{"compound": "an O vacancy near the interface of amorphous Al2O3 on amorphous In3GaZn2O8", "system": "0.1 Å into the amorphous In3GaZn2O8 from interface 1, at a site bonded to 1 Al + 1 Ga + 1 In", "method": "HSE06", "remark": "one site in one model; one charge is only metastable; the glass itself may hold the carrier; this method missed its lab check; includes rebonding", "vertical trap level ET − EV(a-In3GaZn2O8) for charge 0 → +1 [eV]": 0.54, "structural relaxation energy after vertical charging, q = 0 to q = +1 [eV]": 1.92, "total mass-weighted displacement, +1/0 [amu^½ Å]": 8.6}